First-principles data

We ran r²SCAN on MnCoPtSn in F-43m, #216 and found that its maximum local moment m_max is 3.98 μB, its μ_0M_s is 1.14 T, its magnitude of the spin polarization at the Fermi level is 90 % and its magnetic energy difference ΔE = E_other − EFM (lowest-energy other order) is 141 meV per magnetic atom.
When WTc2Ge in Fm-3m, #225 is calculated with r²SCAN, the K0 is 287 GPa.
When BaMg3Al2Ge2O10F2 in C2, #5 is calculated with HSE06, the heat of formation is -2.83 eV per atom.
We ran HSE06 with spin-orbit coupling where it matters, averaged at 300 K, over all directions on MgZnAl2GeTe3 in Pmc21 and found that its HSE06 mean hole effective mass mh* is 0.74 mₑ.
When Fe5O8 in P21/c, #14 is calculated with r2SCAN+U, the theoretical density is 5.15 g/cm³.
In the lab, LiTaO3 (trigonal, R3c) shows a density of 7.45 g/cm³ (single crystal, 298 K). When LiTaO3 in Pnma, #62 is calculated with r²SCAN, the theoretical density is 7.72 g/cm³, the energy relative to competing phases is 111 meV/atom and the atomization energy per atom is 6.45 eV per atom.
We ran r²SCAN on Li2SrSn2Te4 in R-3m, #166 and found that its magnetization M is 0.00 Bohr magnetons per atom.
When YHfIr2 in Fm-3m is calculated with r²SCAN, the magnetization M is 0.00 Bohr magnetons per atom.